Simulation summary

[r²SCAN] ZrGaCd2 in I4/mmm: calculated band gap = 0.00 eV